First-principles data

formula	symmetry	system	method	remark	result
surface reaction Al(CH3CH(CH2)CH3)3Br(ads) → Al(CH3CH(CH2)CH3)3(ads) + Br(ads) on aluminum-terminated γ-TiAl(110)	-	-	optB88-vdW//rev-vdW-DF2	this method puts whole depositions too far uphill	ΔE_rxn (species adsorbed separately) 0.26 eV
amorphous In-Ga-Zn oxide (In:Ga:Zn = 2:3:1)	-	O atom (neighbours Ga at 1.92 Å (which has 5 O), In at 2.10 Å (3 O), In at 2.25 Å (5 O); 2.56 Å from the defect) at an O vacancy (charge +1; the missing O was bonded to 3 In; nearest metals In at 1.7 Å, In at 2.2 Å, In at 2.3 Å, Ga at 3.1 Å and Zn at 3.4 Å)	HSE06 on r2SCAN geometries	a learned potential made the glass; this form is never the stable one in HSE06	local s spin magnetization inside the PAW sphere 0.009 electrons; p contribution to the atom's net spin in its projector augmented-wave (PAW) sphere 0.096 electrons
rutile SnO2	P42/mnm	vacancy on Sn's site, charge -4, no free-carrier scattering, averaged over directions	r2SCAN + T-matrix and Boltzmann transport	this method missed its lab check on dopants that give free carriers; the defect's scattering is probably a little low; the change in the bonds probably reaches beyond the atoms calculated; a lower structure may have been missed; this charge state may not be the stable one	lattice heat conductivity for 1 × 10¹⁷ defects per cubic centimetre at room temperature 47.1 W/(m K); phononic thermal conductivity at room temperature with 1 × 10¹⁸ defects per cubic centimeter 46.5 W/(m K); κ_lat(300 K) at a defect concentration of 1×10¹⁹ cm⁻³ 41.6 W/(m K); κph (T = 300 K, N_def = 1 × 10²⁰ cm⁻³) 24.3 W/(m K); lattice thermal conductivity κL (300 K, 1e21 defects/cm³) 8.55 W/(m K)
the reaction CCCHCHCHO* → CHCHCHCC* + O* on Cu(111)	-	-	optB88-vdW//rev-vdW-DF2	not checked against measurements	ΔE_rxn (species adsorbed separately) 0.66 eV
CH4 adsorbed on Si-terminated tetragonal WSi2(112)	-	-	detailed balance with unit sticking on optB88-vdW//rev-vdW-DF2	the same calculation in rev-vdW-DF2 missed its lab check on binding energies	log₁₀ of the desorption rate coefficient in s⁻¹ at 200 °C 10.8; log₁₀ of the desorption rate coefficient in s⁻¹ at 300 °C 10.9; log₁₀ of the desorption rate coefficient in s⁻¹ at 400 °C 11.0
(La, F) co-doped anatase TiO2 (2 La_Ti + 2 F_O in 8 f.u.)	-	lowest-energy configuration found, relaxed to zero stress, space group P-1	HSE06 on r2SCAN+rVV10 geometries	not checked against measurements; the anatase cell is partly reconstructed	calculated bandgap energy 4.0 eV
the reaction HCOOH* → COOH* + H* on Ru(0001)	-	-	harmonic transition-state theory on RPBE//rev-vdW-DF2	-	log10 of the forward rate constant in s⁻¹ at 200 °C 7.4; log10 of the forward rate constant in s⁻¹ at 300 °C 8.2; log10 of the forward rate constant in s⁻¹ at 400 °C 8.8; log10 kb (s⁻¹ per site, unit coverages) at 300 °C 3.1; log10 of the reactive sticking coefficient at 300 °C -6.9
polar o-ZrO2 with 6.25% of the cations replaced by Gd and 1.56% of the O sites left vacant as compensation	-	+1% biaxially strained (111) film, disorder represented by a single Zr30Gd2O63 SQS, concerted polarization flip via Pbcm as the oxygens pass between cations from one side of their plane to the other	r2SCAN+rVV10	not checked against measurements	polarization reversal barrier 151.6 meV per formula unit; energy difference between the reversed and initial states at fixed dopant positions 8.6 meV per formula unit; c-axis spontaneous polarization, half the polarization change on switching 68.9 μC/cm²; spontaneous polarisation normal to the film surface, Ps,⊥ 39.6 μC/cm²
amorphous oxide of Ga and Zn in the atomic ratio 1:5	-	10 O atoms (those within 4 Å of the defect) at an O vacancy (charge 0; the missing O was bonded to 2 Ga and 1 Zn; nearest metals Ga at 1.4 Å, Ga at 1.6 Å, Zn at 1.7 Å, Zn at 3.3 Å and Zn at 3.4 Å)	r2SCAN	not checked against measurements; a learned potential made the glass	mean initial-state chemical shift in O 1s binding energy with respect to the same sites in the defect-free host -0.01 eV
a-Al2O3 functionalized with OH at 7.2 groups/nm²	-	O atom (bonded to H and C; donating an H bond to O) of intact adsorbed hexafluoroacetylacetone (enol), θ = 0.90 nm⁻²	PBEsol ΔSCF on r2SCAN+rVV10 geometries	its lab check passed, but had no case like this; one small patch, and a learned potential made the glass; the surface is metastable, as it has a lower form	O 1s core ionization energy (relative to the vacuum level of the surface with no adsorbate, calibrated using one experimental peak) 538.76 eV; O 1s core-level shift with respect to the substrate line 2.72 eV
conversion of aqueous [HfCl(OH)5]²⁻ to [HfCl2(OH)4]²⁻ and H2O by H⁺ and Cl⁻ ions	-	-	r2SCAN-D4/SMD//B3LYP-D4 with no outer waters and a literature proton hydration energy	not checked against measurements, and ωB97M-V/SMD's mean absolute error on binding constants is 8.1 log units	common logarithm of the reaction equilibrium constant at 25 °C 13.7
midpoint configuration between AbC AcB and AbC BaC in antiparallel-stacked bilayer SnS2	-	vertical pressure Pz = 4 GPa, site labels in bottom-up order, uppercase anions	LDA	not checked against measurements	total energy (enthalpy) minus that of the AbC AcB stacking 63.14 meV per unit cell; interlayer spacing d (between the facing atomic planes) 2.528 Å
dissociative attachment process e + CoBr(CO) → Br + Co(CO)⁻ in the gas phase	-	-	CCSD(T)//ωB97X-D3(BJ)	not checked against measurements	thermochemical threshold at 0 K 3.11 eV
alpha-GeTe	R3m	Al on Ge's site	DD-RSH-CAM	a charge may not be stable; this method missed its lab check	most positive stable charge state 1 e
amorphous 3:1:2 indium-gallium-zinc oxide	-	O atom (neighbours Ga at 1.89 Å (which has 4 O), Ga at 1.90 Å (3 O), Zn at 2.05 Å (4 O), Zn at 2.37 Å (4 O); 2.36 Å from the defect) at an O vacancy (charge 0; the missing O was bonded to 1 In, 1 Ga and 2 Zn; nearest metals Ga at 1.7 Å, In at 1.9 Å, Zn at 2.4 Å, Zn at 2.9 Å and Zn at 2.9 Å)	r2SCAN with half a core hole	such values missed their lab check; a learned potential made the glass; includes a lasting rearrangement of the glass	O K-edge NEXAFS onset shift referenced to the same atom without the defect -0.10 eV; change in oxygen K-edge X-ray absorption centroid energy from that of the same atom without the defect -0.37 eV
pair of neutral Se and Ir atoms in vacuum	-	spin-polarized (unrestricted), lowest state found	scalar-relativistic r2SCAN	-	number of unpaired electrons (nα − nβ) at r = 1.4 Å 1; number of unpaired electrons (nα − nβ) at r = 1.5 Å 1; number of unpaired electrons (nα − nβ) at r = 1.6 Å 1; number of unpaired electrons (nα − nβ) at r = 1.8 Å 1; number of unpaired electrons (nα − nβ) at r = 2 Å 3
amorphous oxide of In and Ga in the atomic ratio 3:1	-	In atom (bonded to 6 O; 2.76 Å from the defect) at an O vacancy holding two H (charge 0; as two H on metals; the missing O was bonded to 3 In; nearest metals In at 1.9 Å, In at 2.1 Å, In at 2.1 Å, In at 3.7 Å and In at 3.7 Å)	LAK on r2SCAN geometries	such values missed their lab check, which had only other elements; a learned potential made the glass	C_Q(¹¹⁵In) -194 MHz
Zr-site Mo in free-standing 1T-ZrS2 single layer	-	-	HSE06	a lower bound, as the guest's own compounds aren't counted; not checked against measurements	defect formation energy in the neutral charge state, Zr-rich limit, bulk bcc Mo as the Mo reservoir 4.03 eV; defect formation energy in the neutral charge state, S-rich limit, bulk bcc Mo as the Mo reservoir -1.27 eV
reaction of HF2⁻(aq) with the low-k SiOCH model cluster Si(CH3)(OH)2-OH that cleaves the Si–O bond	-	3 additional explicit water molecules, 1 M etchant, associative mechanism	ωB97M-V/SMD//B3LYP-D4	this method missed its lab check	contribution of the gas-phase electronic energy to Δ‡G at T = 25 °C -68.3 kJ/mol; continuum solvation term of the activation Gibbs energy ΔG‡ at 25 °C 66.0 kJ/mol; zero-point vibrational energy (ZPVE) contribution to the Gibbs energy of activation at 25 °C 11.0 kJ/mol; thermal contribution to the activation enthalpy (excluding zero-point energy) at 25 °C -2.8 kJ/mol; entropy term (-TΔS) of the free energy barrier at 25 °C 57.7 kJ/mol
gas-phase dissociative attachment (e + CoH(CO)2 → CO + CoH(CO)⁻)	-	-	r2SCAN-D4//ωB97X-D3(BJ)	not checked against measurements; the double hybrid and the other functionals disagree	thermochemical threshold at 0 K -0.09 eV
gas-phase reaction MoO2F → MoO2 + F	-	-	a collision-limit estimate on ωB97M-V//PBE0-D3(BJ) with Lindemann falloff	not checked against measurements	log k upper limit (base 10, k in s⁻¹) at 300 °C and 100 Pa N2 -37.8
Ni(tmeda)Cl2 adsorbed on Al/Ni-terminated NiAl(110) precovered with 12.2 Al per nm²	-	1.64 nm² cell, tmeda: tetramethylethylenediamine	rev-vdW-DF2	an adsorbed state may be short-lived; it may split as it lands	closest Cl(ads)–Al(surf) contact 2.29 Å; longest Ni–N bond in the adsorbed species 2.13 Å; carbon–nitrogen bond length in the adsorbate 1.48 Å; carbon–carbon bond length in the adsorbate 1.51 Å; longest Ni–Cl bond in the adsorbed species 2.37 Å
amorphous 1:3:2 indium-gallium-zinc oxide	-	Ga atom (neighbours O at 1.83, 1.85 and 1.92 Å; H at 1.57 Å; nearest metal Ga at 2.88 Å; 1.57 Å from the defect) at an O vacancy holding one H (charge -1; as H on metal; the missing O was bonded to 1 In and 3 Ga; nearest metals Ga at 1.8 Å, Ga at 2.2 Å, In at 2.2 Å, Ga at 2.4 Å and Ga at 3.0 Å)	HSE06 on r2SCAN geometries	such values missed their lab check; a learned potential made the glass; metals trap two of the electrons, and in HSE06 such forms are almost never as stable as charge +1; includes a lasting rearrangement of the glass	⁷¹Ga quadrupole coupling constant (C_Q) 21.0 MHz; EFG asymmetry parameter η 0.48
Cl in place of an interfacial Ni atom in the NiAl(110)/Ru(0001) coincidence cell	-	Ni-site substitution 0.7 Å from the interfacial plane, one impurity atom per 0.93 nm², supercell of 8:15 surface unit cells, 30° in-plane rotation, -0.2% and -2.2% strain applied to Ru	r2SCAN	not checked against measurements; an idealized interface, with no sites tried inside the Ru	solute segregation energy, referenced to a substitutional site in bulk NiAl (negative values favour segregation) -0.82 eV
hydroxylated m-ZrO2(-111) at a bridging OH coverage of 4.5 nm⁻²	-	O atom (in C9H17N2O3Zr; bonded to 2 O) of the adsorbed product of the step O-Zr(C5H5)(NMe2)2* + O3 → O-Zr(NMe2)2(C5H5O3)* (earlier: ZrCp(NMe2)3 binds at O-H and loses NMe2 as HNMe2), θ = 0.75 nm⁻²	r2SCAN ΔSCF on r2SCAN+rVV10 geometries	not checked against measurements; the product may have lower forms; less sure, as electrons probably drifted into a level that the hole pulls down	core-level O 1s binding-energy shift (relative to O bonded to 2 O in gaseous O3) -8.13 eV; final-state (screening) part of the O 1s shift (relative to O bonded to 2 O in gaseous O3) -2.61 eV
the gas-phase ion-pair formation e⁻ + SiH2(OEt)2 → SiH2(OEt)⁻ + OEt⁺ (rearranged) + e⁻	-	-	r2SCAN-D4//ωB97X-D3(BJ)	not checked against measurements	thermochemical threshold at 0 K 9.93 eV
the reaction CH3C(CH)O* → CH3C(C)O* + H* on Ni(111)	-	-	harmonic transition-state theory on RPBE//rev-vdW-DF2	-	log10 of the forward rate constant in s⁻¹ at 200 °C 7.1; log10 of the forward rate constant in s⁻¹ at 300 °C 8.2; log10 of the forward rate constant in s⁻¹ at 400 °C 9.0; log10 kb (s⁻¹ per site, unit coverages) at 300 °C 7.8
cubic diamond (carbon)	-	substitutional rhodium atom, ground-state configuration in each charge state	r2SCAN	the spin is unsure	lowest principal elastic dipole moment at charge -1 and EF = Ev (positive sign: defect expands the lattice) 25.7 eV; elastic dipole P_mid (intermediate eigenvalue, positive for outward expansion of the crystal), charge -1, EF = VBM 26.9 eV; largest eigenvalue of the defect force-dipole tensor at charge -1, with the Fermi level at the valence band edge (positive when the defect expands the lattice) 57.9 eV
elementary step Si2H6* + * → SiH3SiH2* + H* on Mo(111)	-	-	rev-vdW-DF2	this method missed its lab check; it probably has a faster way to split	ETS − EIS, with the adsorbed reactant as initial state 0.04 eV; transition-state energy referenced to the vapor-phase reactant -1.98 eV
gas-phase dissociation Ir(EtCp)(CO) → Ir(CO) + EtCp	-	-	r2SCAN-D4//ωB97X-D3(BJ)	not checked against measurements; a ground state's spin is unsure	bond cleavage energy at 0 K 3.24 eV
SiO2/Si3N4 stack	-	N atom (bonded to 3 Si at 1.71 to 1.76 Å; 1.8 Å from the defect's centre; 2.2 Å into the amorphous Si3N4 from the interface) at a Si dangling bond (backed by two N and one O) (charge +1; 1.9 Å into the amorphous Si3N4 from the interface) in a stack	r2SCAN ΔSCF on HSE06 geometries	atoms' shifts narrowly missed their lab check; one small model of the interface	N 1s XPS peak shift toward higher binding energy from the average position inside the amorphous Si3N4 before the defect is introduced 1.36 eV
non-crystalline InGaZnO4	-	Ga atom (bonded to 4 O; 3.72 Å from the defect) at interstitial H (charge -1; as H on metal; nearest metals Zn at 1.6 Å, Zn at 1.8 Å, In at 2.7 Å, In at 2.7 Å and Zn at 3.2 Å)	LAK on r2SCAN geometries	such values missed their lab check; a learned potential made the glass; usually not the lowest form at this charge; includes a lasting rearrangement of the glass	⁷¹Ga quadrupole coupling constant (C_Q) -16.8 MHz